DFT results

Compound & Symmetry & Case & Functional & Result & experimental value \\
\hline
Fe$_4$CoGe$_2$ & R$\bar{3}$m & aluminum-for-iron substitution (next to 3 Co, 7 Fe and 4 Ge), substitution level 1/16 & DFT (PBEsol) & density of states within about 0.4 eV of the Fermi level 0.653 states/eV per atom; spin polarisation near the Fermi level -4.97 %; net spin moment of the cell 32.33 μB; largest spin moment on one atom 2.410 μB & - \\
HgS & Pmmn & (001) surface, 12.4 Å film & DFT (r2SCAN) & calculated band gap 0.00 eV & bulk HgS (α (trigonal)): band gap = 2.0 eV \\
Hf$_4$SnC$_2$Se & P$\bar{6}$m2 & - & r²SCAN+SOC & density of states within about 0.4 eV of the Fermi level 0.280 states/eV per atom & - \\
Ba$_2$Pd$_3$AgIn$_4$ & C222 & neutral palladium vacancy (4-fold site), 30 atoms per supercell & DFT (PBEsol) & density of states within about 0.4 eV of the Fermi level 0.623 states/eV per atom & - \\
BaIrGa$_2$ & P6$_3$/mmc & - & DFT (PBEsol) & density of states within about 0.4 eV of the Fermi level 0.702 states/eV per atom & - \\
BaAg$_2$Zn$_2$ & I4/mmm & gallium-for-zinc substitution, substitution level 1/10 & r²SCAN+D3(BJ) & density of states within about 0.4 eV of the Fermi level 0.478 states/eV per atom & - \\
Te$_2$Se & P6$_3$mc & two-dimensional structure, 1-layer & r²SCAN+D4 & calculated band gap 0.91 eV & - \\
GeSiC & I$\bar{4}$m2 & arsenic-for-silicon substitution, substitution level 1/10 & r²SCAN+SOC & density of states within about 0.4 eV of the Fermi level 0.128 states/eV per atom & - \\